Computed values

When CaCoN (calcium cobalt nitride) (space group P42/mmc, no. 131) is calculated with r²SCAN, the energy gain of the most stable altermagnetic configuration over the lowest non-altermagnetic one is -334.3 meV per magnetic atom.